α-cristobalite SiO2 (101) with silanol number α_OH = 4.9 nm⁻² (single silanols), surface O atom (bonded to H and Si, and to Hf of the adsorbate; 0.1 Å above the adsorbate-free surface's top heavy atom) beside the adsorbed product of the step Ge-O-H* + Hf(NMe2)4 → Ge-O-Hf(NMe2)3* + HNMe2 (earlier: GeCl4 binds at O-H and loses Cl as HCl, then H2O replaces the grafted group's Cl with OH, releasing HCl (three times)), surface coverage 0.61 nm⁻²; r²SCAN ΔSCF on r²SCAN+rVV10 geometries (remark: its lab check passed, but had no case like this; the product may have lower forms); O 1s core ionization energy (relative to the vacuum level of the surface with no adsorbate, calibrated using one experimental peak): 538.92 eV; ΔBE(O 1s) vs. the substrate peak: 0.95 eV; initial-state contribution to the O 1s core-level shift relative to the substrate peak: 0.87 eV; final-state (screening) contribution to the O 1s binding energy shift from the substrate line: 0.08 eV
hydroxylated m-HfO2(-111) with terminal and bridging OH coverages of 2.3 and 2.3 nm⁻², surface O atom (bonded to 2 Hf, and to Hf of the adsorbate; 0.5 Å below the adsorbate-free surface's top heavy atom; one of 2 alike) beside the adsorbed product of the step O-H* + (O)2Hf(NEtMe)2* → (O)3Hf(NEtMe)* + HNEtMe (earlier: Hf(NEtMe)4 binds at O-H and loses NEtMe as HNEtMe, then the grafted group loses NEtMe as HNEtMe to another O-H), surface coverage 0.76 nm⁻²; HSE06 ΔSCF on r²SCAN+rVV10 geometries (remark: its lab check passed, but had no case like this; the product may have lower forms); O 1s core ionization energy (relative to the vacuum level of the surface with no adsorbate, calibrated using one experimental peak): 535.56 eV; ΔBE(O 1s) vs. the substrate peak: 0.36 eV
clean α-Al2O3(0001) surface, surface O atom (bonded to 2 Al, and to Si of the adsorbate; 0.2 Å above the adsorbate-free surface's top heavy atom) beside reacted SiH4 (split into SiH3 (on Al and O) and H (on Al)), surface coverage 0.73 nm⁻²; PBEsol ΔSCF on r²SCAN+rVV10 geometries (remark: its lab check passed, but had no case like this; other products may be lower); O 1s core ionization energy (relative to the vacuum level of the surface with no adsorbate, calibrated using one experimental peak): 537.29 eV; ΔBE(O 1s) vs. the substrate peak: 1.82 eV